Simulation summary

crystal & space group & functional & reflectance (450 nm) [%] & reflectance (550 nm) [%] & reflectance (633 nm) [%] & reflectance (650 nm) [%] \\
\hline
CaPt$_3$Ga$_4$ & P4/mmm & DFT (r2SCAN) & 48 & 66 & 75 & 77 \\
ZrNbMo$_2$ & P4/mmm & DFT (r2SCAN) & 53 & 53 & 56 & 57 \\
BaSc2Pt2 & I4/mmm & DFT (r2SCAN) & 37 & 46 & 56 & 58 \\
Ca3Rh4Ga2 & C2/m & DFT (r2SCAN) & 52 & 50 & 53 & 53 \\
Sc$_2$MgAl & P4/mmm & DFT (r2SCAN) & 56 & 60 & 59 & 59 \\
full-Heusler HfMnRh$_2$ & - & DFT (r2SCAN) & 45 & 44 & 47 & 47 \\
Ni$_3$InSnS$_2$ & R$\bar{3}$m & DFT (r2SCAN) & 37 & 43 & 46 & 46 \\
YMg3Au4 & P4/mmm & DFT (r2SCAN) & 70 & 78 & 82 & 83 \\
Mg2ZrCu9 & R-3m & DFT (r2SCAN) & 61 & 69 & 72 & 73 \\
Mg$_3$Pd$_2$AgIn$_3$ & P$\bar{6}$2m & DFT (r2SCAN) & 63 & 59 & 69 & 72 \\
CaY$_2$Mg & P4mm & DFT (r2SCAN) & 55 & 58 & 54 & 55 \\
YMg$_2$Au$_2$ & P2$_1$/m & DFT (r2SCAN) & 53 & 57 & 63 & 64 \\
Y$_3$Cu$_3$Al$_8$ & Immm & DFT (r2SCAN) & 57 & 56 & 57 & 56 \\
BaSrCaAu$_2$ & C2/m & DFT (r2SCAN) & 60 & 67 & 68 & 68 \\
SrZnIn & C2/m & DFT (r2SCAN) & 52 & 60 & 62 & 61 \\
SrPd$_2$As$_2$ & P4/nmm & DFT (r2SCAN) & 29 & 57 & 63 & 64 \\